Calculated properties

compound & space group & case & method & upper cut-off frequency enclosing 50% of the integrated spectral thermal conductivity κ(ω) for 100 nm grains [1/cm] & upper cut-off frequency enclosing 90% of the integrated spectral thermal conductivity κ(ω) for 100 nm grains [1/cm] \\
\hline
SrScO(AsO$_4$) & C2/c & at 300 K & r2SCAN & 94 & 558 \\